surface reaction HCOOH* → COOH* + H* over Ru(0001) in the presence of 2.5 adsorbed acac groups per nm², 1.59 nm² cell, acac: acetylacetonate; rev-vdW-DF2 (remark: this method missed its lab check on clean surfaces' barriers; the saddle is mainly another motion than the bond's breaking; the clean surface's cell may differ in width); ΔETS relative to the clean surface (gas-phase reference for both) 0.16 eV
reaction MoH2Cp2* → MoH2(cyclo[CCHCHCHCH])(Cp)* + H* on Mo(110) precovered with 11.4 O per nm², 1.75 nm² cell; RPBE//rev-vdW-DF2 (remark: the layer has a lower arrangement that the search missed; the barrier may be far too high, as the path may not begin at the reactant's lowest pose; it binds differently on the clean surface); ΔETS relative to the clean surface (gas-phase reference for both) 2.40 eV